DFT results

compound  space group  functional  harmonic mean of the directional hole effective masses [m₀]
Ga₃AlAs₂Sb₂  #25  r²SCAN  0.107